Computed values

We ran HSE06 on Pb substituting for Sb in Y4SiSb2 in I-42d (1 in 8) and found that its energy of substitution is 1.12 eV. We ran HSE06 on niobium incorporated on the hafnium sublattice (NbHf) in HfNiP in No. 62 (1 in 8) and found that its average DOS within approximately ±0.4 eV of the Fermi level is 0.322 states/eV per atom. When La3YSc4Pt8 in I4/mmm is calculated with PET-MAD-S 1.6 (machine-learned potential), the G_VRH is 27.98 GPa, the Hill-averaged Young's modulus is 76.85 GPa, the ω_max(Γ) of the simulation cell is 247.3 1/cm, the ΔE_mix vs. P4/mmm YScPt2 and P4/mmm LaScPt2 is 7.995 meV atom⁻¹, the Poisson's ratio from the Hill-averaged bulk and shear moduli is 0.374 and the vL (polycrystal) is 3.482 km/s. When Zr6MnPb2 in No. 189 is calculated with GGA-PBEsol, the average DOS within approximately ±0.4 eV of the Fermi level is 1.038 states/eV per atom, the G_VRH is 39.05 GPa, the Hill-averaged Young's modulus is 104.5 GPa, the C11 is 154.1 GPa, the C12 is 76.55 GPa and the C13 is 93.56 GPa. We ran r²SCAN on In substituting for Ge (site 1 of 2) in SnGe2Si13 in P-42m (1 in 4) (remark: doubtful) and found that its total spin moment ms of the cell is 0.260 μB and its maximum site-projected spin moment is 0.025 μB. We ran SevenNet-l3i5 (machine-learned potential) on boron incorporated on the phosphorus sublattice (BP) (site 4 of 4) in black ZnP2 (1 in 16) and found that its energy of substitution is 0.85 eV. We ran r²SCAN on arsenic incorporated on the tellurium sublattice (AsTe) (site 2 of 3) in 1T'-TaTe2 in No. 12 (1 in 18) (remark: doubtful: it includes the strain energy of another functional's geometry) and found that its energy of substitution is 0.34 eV. When a (11-20) film of MgYAu4Zn2 (about 9 Å thick, with Cd for the outermost Au) is calculated with MS-B86bl, the WF is 3.92 eV. We ran r²SCAN on indium incorporated on the silicon sublattice (InSi) (13-fold site) in Zr5Si4 in No. 193 (1 in 16) and found that its average DOS within approximately ±0.4 eV of the Fermi level is 0.531 states/eV per atom. When Al substituting for Ga in Sc4Pd2CuGa in R-3m (1 in 4) is calculated with BEEF-vdW (remark: doubtful: it includes the strain energy of another functional's geometry), the energy of substitution is 0.34 eV. We ran TASK on Cs2AuAs in Cmcm and found that its electron band mass is 0.45 m₀. When a (110)-oriented AgAlO2 surface in No. 122 (8.7 Å film) is calculated with HISS, the IP is 7.28 eV. We ran HSE06 on a (010)-oriented InGaAl3As5 surface in No. 8 (8.1 Å film) and found that its mean nearest-neighbour (NN) spacing is 2.455 Å, its z_max − z_min of the slab's atomic positions is 6.841 Å and its minimum nearest-neighbour distance is 2.422 Å. We ran r²SCAN on Ti8Co3Ag in No. 123 and found that its average DOS within approximately ±0.4 eV of the Fermi level is 0.741 states/eV per atom, its near-EF spin polarization is 4.48 % and its maximum site-projected spin moment is 1.222 μB. We ran vdW-DF-C09 on a (001)-oriented LaSc2Ga4 surface in No. 71 (8.8 Å film) and found that its WF is 2.91 eV. We ran HISS on Pt8PdCu2 in No. 12 and found that its calculated bandgap is 0.00 eV. We ran vdW-DF2 on Cs2Y2S3Te in No. 156 and found that its direction-averaged hole mass mh (harmonic mean) is 0.493 m₀. When a (10-10)-oriented TiMn2O6 surface in No. 162 (12.4 Å film) is calculated with r2SCAN+rVV10 (remark: not the ground state; doubtful: it includes the strain energy of another functional's geometry), the surface energy σ is 2.31 J m-2. When silver incorporated on the iron sublattice (AgFe) (site 2 of 6) in MnFe9CoPt in No. 99 (1 in 18) is calculated with r²SCAN, the energy of substitution is 1.56 eV. We ran r2SCAN+SOC on a neutral Nb vacancy in Ta3Nb3Pt2 in R32 (32-atom cell) and found that its average DOS within approximately ±0.4 eV of the Fermi level is 0.830 states/eV per atom. We ran r²SCAN on aluminum incorporated on the indium sublattice (AlIn) (4-fold site) in ScIn2S4 in No. 74 (1 in 8) and found that its energy of substitution is -1.02 eV. We ran HSE06 on Fr2Zn2Te3 in C2/m and found that its ΔHf is -0.81 eV/atom. We ran r2SCAN+D3(BJ)-ATM+SOC on strontium incorporated on the yttrium sublattice (SrY) in LaYOs4 in No. 216 (1 in 4) and found that its average DOS within approximately ±0.4 eV of the Fermi level is 0.968 states/eV per atom. We ran GGA-PBEsol on a (100)-oriented Cd3Hg2Te5 surface in No. 44 (9.2 Å film) and found that its electron affinity (EA) is 4.05 eV. We ran GGA-PBEsol on arsenic incorporated on the phosphorus sublattice (AsP) in H2MnP2O7 in No. 15 (1 in 8) and found that its calculated widest gap in the density of states around EF is 2.008 eV and its calculated gap between the highest occupied and lowest unoccupied levels is 2.008 eV. We ran GGA-PBEsol on the (010) surface of MgOsO4 in Cmmm (6.5 Å film) and found that its surface energy σ is 0.65 J m-2. We ran HSE06 on TiIn in No. 51 and found that its average DOS within approximately ±0.2 eV of the Fermi level is 0.667 states/eV per atom. When a (100)-oriented Zr2Rh2Ag surface in No. 127 (11.2 Å film) is calculated with SCAN+rVV10, the WF is 3.90 eV. When CsBiSTe in No. 160 is calculated with r²SCAN, the calculated bandgap is 1.59 eV. When a (11-20)-oriented HfPdNiAl surface in No. 187 (8.3 Å film) is calculated with HISS, the average DOS within approximately ±0.2 eV of the Fermi level is 0.369 states/eV per atom. We ran HSE06 on Ca2Ag2CoO2S2 in I4/mmm and found that its calculated bandgap is 0.00 eV. When Ti8Ta2Al4C5Cl in No. 160 (middle pair) is calculated with r²SCAN, the lattice parameter a is 6.212 Å, the unit-cell parameter c is 48.93 Å and the closest separation of the Cl atom pair is 6.805 Å.